First-principles data

[DFT (PBE)] C2SiTi (P3m1, trigonal), +1% biaxial strain in the (0001) plane (remark: without LO-TO splitting): maximum zone-center phonon frequency (no LO-TO splitting) = 708 1/cm